Simulation summary

[r²SCAN] α-sodium hexafluoroarsenate(V), (01-12)-oriented surface, F-terminated, with 2 F beneath, from the bulk band edges: valence band maximum below the vacuum level = 10.45 eV
[DD-RSH-CAM] xenotime YPO4 (I41/amd), interstitial O: (1+/0) defect level above the top of the valence band = 2.33 eV, (1+/0) defect level below the bottom of the conduction band = 7.71 eV, (0/1-) defect level above the top of the valence band = 5.55 eV, (0/1-) defect level below the bottom of the conduction band = 4.48 eV, (1-/2-) defect level above the top of the valence band = 6.38 eV, (1-/2-) defect level below the bottom of the conduction band = 3.66 eV
[r²SCAN+U+rVV10] (001)-oriented CoSb2S2O4F12 surface (P-1), F-terminated, with F and O beneath, from the bulk band edges: valence band maximum below the vacuum level = 8.67 eV
[HSE] (100)-oriented Sr2Ni(PO4)2 surface (P21/c), O-terminated, with Sr beneath, from the bulk band edges: valence band maximum below the vacuum level = 6.41 eV